crystal	symmetry	functional	Nd-projected ⟨ωph⟩ [1/cm]	Fe-projected ⟨ωph⟩ [1/cm]	O-projected ⟨ωph⟩ [1/cm]
Nd3FeO6	Cmc21	r2SCAN+U	144	273	393